Q: What does r2SCAN give for Ru2AlGe in Fm-3m?
A: The density is 9.44 g/cm3, the formation energy with respect to competing phases is 9 meV per atom, the cohesive energy (E$_{coh}$) is 5.52 eV/atom and the N(E$_F$) is 0.46 per eV per atom.

Q: What does r2SCAN+rVV10 give for α-NaFeO2-type KBiSe$_2$?
A: The density is 5.63 g/cm3, the formation energy with respect to competing phases is -66 meV per atom and the cohesive energy (E$_{coh}$) is 3.15 eV/atom.

Q: What does r2SCAN give for WCu$_3$Si$_8$P$_{12}$ in P1, triclinic?
A: The density is 3.71 g/cm3, the formation energy with respect to competing phases is 124 meV per atom, the cohesive energy (E$_{coh}$) is 4.22 eV/atom and the N(E$_F$) is 0.23 per eV per atom.

Q: What does r2SCAN+rVV10 give for Ta3GeN in Cmcm?
A: The density is 14.77 g/cm3, the formation energy with respect to competing phases is 86 meV per atom, the cohesive energy (E$_{coh}$) is 7.53 eV/atom and the N(E$_F$) is 0.35 per eV per atom.